{"compound": "silicon (100) surface in the 2×1 reconstruction with one fluorine atom at each end of every dimer", "system": "etch step (*Ge)(*Si)SiF2 + HF(g) → (*Ge)SiF3 + *SiH (HF breaking the Si-Si back bond; once the site has reacted with 1 F2; Ge in place of one of the site's Si neighbours), cell area 1.18 nm²", "method": "r²SCAN+rVV10", "dipole change Δμ per cell along the outward surface normal (TS minus starting surface) [e Å]": 0.02, "transition-state Hirshfeld charge of the reacting fluorine atom [e]": -0.06, "transition-state Hirshfeld charge of the reacting hydrogen atom [e]": 0.07, "μ⊥(products adsorbed) − μ⊥(initial surface) per cell, positive toward the vacuum [e Å]": 0.00}
{"compound": "amorphous SiO2 with a surface OH concentration of 4.1 × 10¹⁴ cm⁻²", "system": "etch step (*O)2SiF2 + COF2(g) → (*O)SiF3 + *OCOF (COF2 breaking the Si-O back bond; once the site has reacted with 1 HF), central Si with r(Si–F) = 1.57, 1.58 Å and r(Si–O) = 1.59, 1.61 Å before reaction, scissile bond 1.61 Å, A_cell = 1.45 nm²", "method": "r²SCAN+rVV10", "remark": "one patch of a glass that a learned potential made; one site of one small amorphous model; the surface is metastable, as it has a lower form", "μ⊥(products adsorbed) − μ⊥(initial surface) per cell, positive toward the vacuum [e Å]": -0.44}
{"compound": "Ge(100)-(2×1), with one H on each dimer atom", "system": "etch step (*Ge)2(*GeH)GeH + H2O(g) + NH3(g) → (*Ge)2(*GeH)Ge(OH) + H2(g) + NH3(g) (H2O replacing H, with NH3 as the proton's relay), 1.28 nm² cell", "method": "r²SCAN+rVV10", "dipole change Δμ per cell along the outward surface normal (TS minus starting surface) [e Å]": 0.55, "transition-state Hirshfeld charge of the reacting germanium atom [e]": 0.17, "transition-state Hirshfeld charge of the reacting oxygen atom [e]": -0.31, "transition-state Hirshfeld charge of the reacting nitrogen atom [e]": -0.11, "dipole moment change Δμz per cell (z pointing out of the surface, after minus before the step, any volatile product removed) [e Å]": -0.02}
{"compound": "F/NH-terminated β-Si3N4(0001) (6.0 F/nm², 6.0 NH/nm²)", "system": "etch step (*N)2SiF2 + HF(g) → (*N)SiF3 + *NH (HF breaking the Si-N back bond; once the site has reacted with 1 HF; the site also has a dative bond to *NH2), cell area 1.50 nm²", "method": "r²SCAN+rVV10", "dipole change Δμ per cell along the outward surface normal (TS minus starting surface) [e Å]": -0.13}